DFT results

When rhombohedral BaAlBSnO6 (R3, no. 146) is calculated with MACE-MPA-0 (machine-learned potential), the formation energy is -2.49 eV/atom.
We ran DFT (PBEsol) on orthorhombic AlCuRu2 (Pmmm, no. 47) and found that its formation energy is -0.04 eV/atom.
When rhombohedral Li2KSb (R-3m, no. 166) is calculated with DFT (PBEsol), the formation energy is -0.57 eV/atom.
When tetragonal GaCuBe2Te4 (I-42m, no. 121) is calculated with DFT-LDA, the formation energy is -0.28 eV/atom.
We ran DFT (PBEsol) on monoclinic InBiTe3 (P2_1/m, no. 11) and found that its formation energy is -0.21 eV/atom.
When rhombohedral PbNa2GeCl6 (R3, no. 146) is calculated with WC (remark: doubtful: it includes the strain energy of another functional's geometry), the formation energy is -1.32 eV/atom.
When cubic AlTaF6 (Fm-3m, no. 225) is calculated with SevenNet-l3i5 (machine-learned potential), the formation energy is -2.78 eV/atom.
We ran hybrid DFT (HSE06) on tetragonal Cu2Pt2La (P4/mmm, no. 123) and found that its formation energy is -0.71 eV/atom.
When Cd6S3SeTe2 (P3m1) is calculated with hybrid DFT (HSE06), the formation energy is -0.68 eV/atom.
When trigonal Al2TaTi5C4 (P3m1, no. 156) is calculated with DFT-LDA (remark: doubtful: it includes the strain energy of another functional's geometry), the formation energy is -0.81 eV/atom.
When Cr3Si-type PtTa3 is calculated with MS0, the formation energy is -0.49 eV/atom.
We ran r2SCAN+SOC on tetragonal Cd4MgSe5 (I-4, no. 82) and found that its formation energy is -0.90 eV/atom.